DFT results

r²SCAN+rVV10 predicts that a surface Mo atom (bonded to O and 10 Mo, and to C of the adsorbate; 1.1 Å below the adsorbate-free surface's top heavy atom) beside intact adsorbed HfCp2Me2 on (110) surface of molybdenum with a 2×1 superstructure of oxygen in threefold hollows at half-monolayer coverage (coverage 0.89 per nm²) (remark: at best metastable, as a reacted form is lower) has an interatomic distance between bonded Mo and O atoms of 2.09 Å, a shortest Mo–Mo bond length of 2.58 Å, a largest bond length d(Mo–Mo) of 3.21 Å and a molybdenum–carbon bond distance to the adsorbate of 2.33 Å.

HSE predicts that an O vacancy (charge +1; the missing O was bonded to 3 In and 1 Ga; nearest metals In at 2.0 Å, In at 2.2 Å, In at 2.3 Å, Ga at 2.9 Å and Zn at 3.2 Å) in amorphous In-Ga-Zn oxide (In:Ga:Zn = 3:1:2) (remark: not checked against measurements; a learned potential made the glass) has an energy relative to the average of the two neighboring charge states (positive if this form is never stable) of 0.70 eV.

GGA-PBEsol gives Hf0.5Zr0.5O2 (polar orthorhombic, No. 29) doped with Sc and Ta on 12.5% and 12.5% of the cation sites respectively (stress-free, one quasi-random Hf12Zr12Sc4Ta4O64 cell, uniform polarization reversal with the polar and spacer layers swapping roles) (remark: not checked against measurements) a ΔE(reversed − initial), same dopant site occupancy of 1.3 meV per formula unit and a Ps along c (ΔP/2) of 55.0 μC/cm2.

r²SCAN predicts that the vacancy-mediated Zr self-diffusion jump in zirconium trialuminide (space group Pm-3m) (4.09 Å jump with fractional vector 1, 0, 0) (remark: not checked against measurements; may depend on the cell's size; another atom leaves its site on the way) has an energy barrier Eb of 5.40 eV.

harmonic transition-state theory on RPBE//rev-vdW-DF2 predicts that the reaction Hf(NH2)* → Hf* + NH2* on Hf/N-terminated HfN(100) (remark: the program warned about an electronic state) has a log10(kf/s⁻¹) at 200 °C of 0.2, a log10(kf/s⁻¹) at 300 °C of 2.4, a log10(kf/s⁻¹) at 400 °C of 4.0 and a log10(k_rev/s⁻¹) at 300 °C, per site at unit coverages of 11.7.

CCSD(T)//ωB97X-D3(BJ) predicts that the gas-phase dissociation GeMe3Br → GeMe2Br + CH3 (remark: not checked against measurements) has a ΔE_diss(0 K) of 3.44 eV.

HSE predicts that a native oxygen interstitial (O_i) in magnesium oxide (charge +1, spin 1/2, about C2h symmetry, nucleus: O with 1 O at 1.32 Å and 3 Mg at 1.95 to 2.12 Å, part of the defect and with the most spin, mean of 2 alike) has a ¹⁷O principal hyperfine coupling constant (smallest in magnitude) of 39.8 MHz, a ¹⁷O A-tensor eigenvalue of intermediate magnitude of 41.2 MHz, a ¹⁷O A-tensor eigenvalue of largest magnitude of -172 MHz and a core contribution to the ¹⁷O Fermi contact term of 57.5 MHz.

HSE06 ΔSCF on r²SCAN+rVV10 geometries predicts that a surface In atom (bonded to 3 P, and to Cl of the adsorbate; 0.2 Å below the adsorbate-free surface's top heavy atom) beside reacted Cl2 (split into Cl (on In) and Cl (on P)) on bare InP (110) substrate (coverage 0.68 per nm²) (remark: its lab check passed, but had no case like this; other products may be lower) has a ΔBE(In 3d5/2) vs. the substrate peak of 0.01 eV.

LDA predicts that monoclinic Hf0.5Zr0.5O2 of space group P21/c doped with La (12.5% of cation sites) and Ge (6.25% of cation sites), compensated by vacancies on 3.12% of O sites (stress-free, one quasi-random Hf13Zr13La4Ge2O62 cell) (remark: not checked against measurements) has an average high-frequency dielectric constant ε∞ of 5.09.

RPBE//PBE0-D3(BJ) predicts that the gas-phase reaction Al(CH2CHCH2)(N(CH3)2)2 → Al(CH2CHCH)(N(CH3)2) + HN(CH3)2 (remark: the same calculation in ωB97M-V missed its lab check on main-group barriers) has a transition-state enthalpy relative to reactants at 298 K, one step of 144.3 kJ/mol.

a collision-limit estimate on PBE0-D3(BJ) predicts that the gas-phase reaction Zn(CH2SiMe3)Cl → ZnCl + CH2SiMe3 (remark: not checked against measurements) has an upper-bound log10 k(p→∞) at 200 °C, with k in s⁻¹ of -14.5, an upper-bound log10 k(p→∞) at 300 °C, with k in s⁻¹ of -8.6 and an upper-bound log10 k(p→∞) at 400 °C, with k in s⁻¹ of -4.4.

LAK + Landauer transport gives CsCl-type NiAl(110) with 3.4 Cl/nm² at its interface with another CsCl-type NiAl(110) (listed from the bottom up, close-packed rows parallel) (remark: the same calculation in r2SCAN missed its lab check on sharp joins of pure metals; an idealized interface; a lower structure may exist) an areal resistance of 0.991 fΩ m², a mean electron reflection probability of 50.4 % and a Landauer–Büttiker conductance per unit area of 0.5083 ×10¹⁵ S/m².

GGA-PBEsol gives wurtzite AlN with Ga on 8.33% of the cation sites and La on 8.33% of the cation sites (stress-free, one quasi-random Al40Ga4La4N48 cell) (remark: the same calculation in r2SCAN+rVV10 missed its lab check) a kt² of 7.0 %.

transition-state theory on rev-vdW-DF2 predicts that the manganese adatom on graphene (remark: the same calculation in r2SCAN+rVV10 missed its lab check on barriers; the prefactor is assumed, and may be tenfold off; only a scale, as the barrier is under 3 kT) has a hopping rate per path in the easiest direction at 25 °C of 1.3e+12 s⁻¹, a hopping rate per path in the easiest direction at 100 °C of 2.2e+12 s⁻¹, a hopping rate per path in the easiest direction at 250 °C of 4.5e+12 s⁻¹ and a hopping rate per path in the easiest direction at 400 °C of 7e+12 s⁻¹.

r²SCAN+rVV10 gives a short-circuited Au(001)/KNbO3(001)/Au(001) capacitor with a tetragonal P4mm film (17 cation planes thick, ending in KO, fcc Au strained to fit the film, abrupt single-domain model, planes counted from the interface that the polarization points away from) (remark: not checked against measurements) a mean cation Bader charge q_Bader in cation plane 1 of 0.81 e, a mean cation Bader charge q_Bader in cation plane 2 of 2.85 e, a mean cation Bader charge q_Bader in cation plane 3 of 0.83 e, a mean cation Bader charge q_Bader in cation plane 4 of 2.86 e, a mean cation Bader charge q_Bader in cation plane 5 of 0.83 e and a mean cation Bader charge q_Bader in cation plane 6 of 2.86 e.

r²SCAN predicts that an O atom (bonded to 3 Zn; 3.88 Å from the defect) at an O vacancy (charge +2; the missing O was bonded to 4 Zn; nearest metals Zn at 1.9 Å, Zn at 2.3 Å, Zn at 2.3 Å, Zn at 2.6 Å and Zn at 3.1 Å) in amorphous InZnO_x (In/Zn = 1/5) (remark: not checked against measurements; a learned potential made the glass; without the cell's charged background, about 0.2 eV higher per unit of positive charge; with the core hole its sign may differ) has an initial-state ΔBE(O 1s) vs. the O mean in the defect-free film of -0.70 eV and a defect-induced initial-state shift in the O 1s binding energy of the same atom of -0.22 eV.

binary-encounter-Bethe (BEB) theory on Hartree-Fock orbitals with an ωB97M-V threshold gives gaseous Fe(CO)3(NMe3) (name: tricarbonyl(trimethylamine)iron) (remark: not checked against measurements; Hartree-Fock's electronic state may differ from DFT's) a total electron ionization (EI) cross-section maximum of 20.4 Å² and an energy of the electron-impact ionisation cross-section maximum of 91 eV.

r²SCAN gives Be on Al's site next to a vacancy of Al in wurtzite AlN (space group P63mc) (net spin 1 μB at charge -1 and 0 μB at charge -2) (remark: the spin is unsure; may be a broken-symmetry spin state; the pair isn't bound at some charges; such values missed their lab check) an emission FWHM at 0 K for electron capture in charge state -1 of 0.45 eV and a luminescence band width at 0 K for capture of a hole by the defect with charge -2 of 0.48 eV.

HISS predicts that N-decorated O vacancy near the interface of amorphous Al2O3 on amorphous InGaZn4O7 (0.2 Å into the amorphous InGaZn4O7 from interface 2) (remark: one site in one model; a lower structure may be missing; includes a wider rearrangement of the stack; not checked against measurements) has an Eb(N) at EF = EV of a-InGaZn4O7 (vs. free N atom, Eb > 0 means bound) of 5.30 eV and a detachment energy of nitrogen as a free atom when the Fermi level lies at midgap of amorphous InGaZn4O7 of 3.60 eV.

r²SCAN+rVV10//PBE0-D3(BJ) gives the gas-phase reaction Mo(C6H6)(CO)3 → Mo(CO)3 + C6H6 (remark: not checked against measurements) a ΔH_rxn at 298 K of 253.5 kJ/mol.

rev-vdW-DF2 predicts that solid Bi(Me)3 (molecular crystal, space group P-1, 2 formula units per primitive cell) has a density of 2.973 g/cm3 and a wavenumber of the softest optical mode at Γ of 24 cm-1.

r²SCAN gives a palladium substitutional on indium (Pd_In) in bixbyite indium oxide (charge +1, on the In site with 6 O at 2.18 Å, atom: In with 6 O at 2.11 to 2.22 Å, 3.8 Å from the defect) a QTAIM atomic charge of In in the ground state of 1.93 e and a Bader charge difference Δq of In (defective minus pristine crystal) of 0.00 e.

r²SCAN + Boltzmann transport with a constant mean free path gives FeB-type YPt (space group Pnma) (r2SCAN structure, axes b < c < a) (remark: this method missed its lab check; a component's sign depends on the scattering that is assumed; the bands' parts of the mean Hall coefficient nearly cancel, so unequal scattering could change even its sign) an ordinary Hall effect (OHE) coefficient in a weak a-axis magnetic field at 295 K (negative for electrons) of -0.057 ×10⁻¹⁰ m³/C, an ordinary Hall coefficient for B ∥ b and ωcτ ≪ 1 at 295 K (RH < 0 for electrons) of -0.207 ×10⁻¹⁰ m³/C, a low-field ordinary Hall coefficient RH at 295 K for B ∥ c of 0.760 ×10⁻¹⁰ m³/C and a direction-averaged initial slope dρ_H/dB of the ordinary Hall resistivity at 295 K (negative if electron-like) of 0.165 ×10⁻¹⁰ m³/C.

LDA predicts that polar orthorhombic (Pca21) ZrO2 with La on 6.25% of the cation sites and compensating vacancies on 1.56% of the O sites, with the dopants filling adjacent cation planes in turn, normal to the polar phase's b axis (stress-free, Zr30La2O63 cell) (remark: not checked against measurements) has a computed bandgap (counting any defect levels) of 3.4 eV.

DD-r²SCAN predicts that Hg on Ga's site in InGaZnO4 (space group P2/m) (with its cations ordered, in its lowest form at each charge) (remark: not checked against measurements) has a relaxation volume (charge state +1, electron reservoir at the VBM) of 11.0 Å³, a relaxation volume of the defect with charge +1, electron chemical potential at the CBM of 14.7 Å³, a sensitivity of the defect formation energy to biaxial tensile strain in the (001) plane, charge state +1, electron chemical potential at the VBM of -125 meV/% and a first derivative of the defect formation energy with respect to tensile strain, [100] uniaxial stress, q = +1, Fermi level pinned at the top of the valence band of -49 meV/%.

HSE gives Mg and Si co-doped wurtzite AlN (12.5% and 12.5% of cation sites, respectively) (stress-free, one quasi-random Al36Mg6Si6N48 cell) (remark: this method missed its lab check) a computed bandgap (counting any defect levels) of 4.4 eV.

HSE06 on r²SCAN geometries gives a Zn atom (bonded to 5 O; to 4 O without the defect; 2.12 Å from the defect) at an O vacancy (charge +2; the missing O was bonded to 3 In and 1 Zn; nearest metals Zn at 2.1 Å, In at 2.5 Å, In at 2.8 Å, In at 2.9 Å and Zn at 3.2 Å) in amorphous In-Ga-Zn oxide (In:Ga:Zn = 5:1:3) (remark: such values missed their lab check; a learned potential made the glass; includes a lasting rearrangement of the glass; the sign means little, as η is near 1) a ⁶⁷Zn C_Q of -15.2 MHz.

r²SCAN+rVV10 gives the reaction [C2H3O2]* + Ru(acac)2(CO)2 → [C2H3O2]Ru(acac)2(CO)* + CO (Ru(acac)2(CO)2 = bis(acetylacetonato)dicarbonylruthenium) at a full inhibitor layer of acetic acid (bound by AcOH + OH* → C2H3O2* + H2O; 3.4 per nm²), less one molecule per cell, on a-SiO2 (4.1 OH/nm²) (1.45 nm² cell) (remark: not checked against measurements; one patch of a glass that a learned potential made; the slab has a lower form) a ΔE_rxn (separated reactants → adsorbed products) of 0.35 eV.

ωB97M-V//ωB97X-D3(BJ) predicts that the gas-phase ion-pair formation e⁻ + Ti(iPr)(OMe)3 → Ti(OMe)3⁺ + iPr⁻ + e⁻ (remark: not checked against measurements) has a thermodynamic energy threshold E_thr at 0 K of 9.07 eV.

r²SCAN+rVV10 gives rutile-phase TiO2 containing 1 B in place of Ti and 1 F in place of O per 8 formula units (lowest arrangement found, stress-free, space group P1) (remark: not checked against measurements) a fraction of O character at the top of the valence band of 0.94 and a Ti contribution to the conduction band minimum of 0.95.

rev-vdW-DF2//r²SCAN+rVV10 predicts that tricarbonyl(2,3-dimethylbutadiene)ruthenium adsorbed on hydroxylated monoclinic HfO2(-111), with 2.3 terminal OH and 2.3 bridging OH per nm² (coverage 0.76 per nm², intact) (remark: not checked against measurements) has an Ead (negative values indicate attraction to the surface) of -0.81 eV.

rev-vdW-DF2 gives atomic hydrogen adsorbed on iridium (111) with oxygen preadsorbed at 9.7 atoms/nm² (1.03 nm² cell) (remark: the layer rearranges into a higher form than its reference, and a lower one may exist; the search may have missed a lower arrangement of the layer) a shortest H–Ir bond length between adsorbate and surface of 1.60 Å.